Calculated properties

A $\mathrm{Si_{Ge}}$-$\mathrm{Hf_{Ge}}$ pair in alpha-quartz GeO$_2$ (charge +1, spin 1/2, about C1 symmetry, nucleus: Ge with 4 O at 1.73 to 1.76 Å, 3.48 Å from the atom with the most spin) was studied in PBEsol on HSE06 geometries (remark: HSE06, which gave the structure, may spread the hole too far; the isotropic part lacks core polarization), where its isotropic ⁷³Ge hyperfine coupling a equals 2.79 MHz and its axial ⁷³Ge hyperfine coupling b (A∥ = a + 2b) equals -0.10 MHz. Within PBEsol on HSE06 geometries, the $\mathrm{Cd_{Ge}}$ defect in Ge (at the measured lattice, charge 0, spin 1, about C3v symmetry, nucleus: Ge with 4 Ge at 2.45 Å, 6.12 Å from the atom with the most spin, mean of 6 alike) (remark: probably depends on the cell's size; sensitive to the k-mesh; the isotropic part lacks core polarization) is found to have an isotropic ⁷³Ge hyperfine coupling a of -0.41 MHz and an axial ⁷³Ge hyperfine coupling b (A∥ = a + 2b) of -0.54 MHz. Within r2SCAN on HSE06 geometries, a $\mathrm{F_{i}}$-$\mathrm{B_{Si}}$ pair in zinc blende Si$_{0.5}$Ge$_{0.5}$ (an ordered alloy, charge -1, spin 1/2, about C3v symmetry, nucleus: Ge with 4 Si at 2.39 to 2.40 Å, 3.32 Å from the atom with the most spin, mean of 3 alike) (remark: this charge is never the stable one; probably depends on the cell's size; the isotropic part lacks core polarization) is found to have an isotropic ⁷³Ge hyperfine coupling a of -16.4 MHz and an axial ⁷³Ge hyperfine coupling b (A∥ = a + 2b) of 0.40 MHz.